We ran r2SCAN on r2SCAN+rVV10 geometries on a surface Ge atom (bonded to 3 Ge, and to C of the adsorbate; 0.6 Å below the adsorbate-free surface's top heavy atom; one of 2 alike) beside intact adsorbed Ru(EtCp)2 on clean (100) surface of germanium with p(2×2) ordering of buckled dimers (coverage 0.78 per nm²) (remark: partly dissociated, with a bond stretched by over 18%) and found that its Bader charge of Ge (ground state) is 0.16 e, its Bader charge of Ge (with the core hole, counting its charge) is -0.12 e and its range of the initial-state Ge 3d5/2 shifts over the like atoms (highest less lowest) is 0.16 eV.